Calculated properties

According to r2SCAN+rVV10, coherently strained V on Pt(100) (remark: this method missed its lab check on wetting; the program warned about an electronic state) has an energy of the substrate-capped first monolayer relative to the uncapped overlayer, per film atom of -1.45 eV.
At the rev-vdW-DF2 level, pseudomorphic W on Re(0001) (remark: the same calculation in r2SCAN+rVV10 missed its lab check on wetting; a layer relaxed to another structure in this method) shows an energy of the substrate-capped first monolayer relative to the uncapped overlayer, per film atom of 0.20 eV.
According to rev-vdW-DF2, coherently strained Fe on Au(110) (remark: the same calculation in r2SCAN+rVV10 missed its lab check on wetting; a layer relaxed to another structure in this method; a form with a torn or sheared substrate is lower) has an energy of the substrate-capped first monolayer relative to the uncapped overlayer, per film atom of -0.24 eV.
At the RPBE level, coherently strained Zn on V(110) (remark: the same calculation in r2SCAN+rVV10 missed its lab check on wetting; a layer relaxed to another structure in this method) shows an energy of the substrate-capped first monolayer relative to the uncapped overlayer, per film atom of 0.93 eV.